Calculated properties

Formula  Case  Theory  Remark  Onset of the O K-edge absorption (where the cross-section reaches 0.25 Mb) [eV]  Centroid of the O K-edge absorption (over 528 to 548 eV) [eV]  Peak energy of the O K-edge absorption (1st of 3 peaks) [eV]  Peak energy of the O K-edge absorption (2nd of 3 peaks) [eV]  Peak energy of the O K-edge absorption (3rd of 3 peaks) [eV]
amorphous InGaZnO$_4$ (a-InGaZnO$_4$)  O atom (neighbours Zn at 1.96 Å (which has 4 O), Ga at 2.03 Å (5 O), In at 2.13 Å (5 O), In at 2.29 Å (6 O); 2.71 Å from the defect) at an O vacancy (charge +2; the missing O was bonded to 1 In, 1 Ga and 2 Zn; nearest metals Zn at 2.2 Å, Zn at 2.4 Å, In at 2.4 Å, Ga at 3.0 Å and In at 3.6 Å), 1 eV broadening, energy scale calibrated to ZnO's measured peak  r²SCAN with half a core hole  such values missed their lab check; a learned potential made the glass; includes a lasting rearrangement of the glass  531.09  538.71  534.3  538.1  541.7